First-principles data

Crystal	Symmetry	Case	Method	Remark	Result
ordered AlP₀.₅As₀.₃₇₅Sb₀.₁₂₅	P3m1	-0.75% uniaxial strain along [11-20]	r2SCAN+SOC	-	E(ε) − E(0) 0.487 meV per atom; uniaxial stress (tension positive) -0.931 GPa
ordered Cd₀.₇₅Hg₀.₂₅O	Pm3̄m	-	r2SCAN+SOC	-	DOS near EF (about ±0.4 eV) 0.099 states/eV per atom
hafnium carbide (HfC₂)	P6/mmm	-	rMS-RPBEl	-	DOS near EF (about ±0.2 eV) 0.261 states/eV per atom; average electron speed at the Fermi level 9.238 10⁵ m/s
intermetallic MgTiCuZn	F4̄3m	at 10 GPa	HSE	-	lowest zone-center optical phonon frequency (negative if imaginary) 151.2 cm⁻¹
intermetallic CuIn₂SnBi	P3m1	-	OFR2	-	DOS near EF (about ±0.2 eV) 0.525 states/eV per atom
scandium tin phosphide (Sc₂SnP)	R3̄m	-	r²SCAN	without LO-TO splitting	highest-frequency Γ mode without LO–TO splitting 359 cm⁻¹
zirconium titanium niobium nitride (Zr₂TiNbN₄)	P3m1	-	GGA-PBEsol	-	formation energy from the elements -1.7 eV atom⁻¹
MgGa2O4	Cmcm	-	GGA-PBEsol	doubtful	harmonic mean of the directional hole effective masses 1.540 mₑ
Cs3HF2	P-3m1	-	GGA-PBEsol	-	volume 28 Å³ per atom
ordered In₀.₂₅Al₀.₇₅As₀.₂₅Sb₀.₇₅	P3m1	on the lattice of InGa3AsSb3	HSE	-	computed lowest direct bandgap 0.280 eV
intermetallic TiMoIr₃Co₃	P4̄m2	-	HSE	-	volume 13 Å³ per atom
intermetallic V₂TaSn	Cmcm	-	GGA-PBEsol	without LO-TO splitting	highest-frequency Γ mode without LO–TO splitting 287 cm⁻¹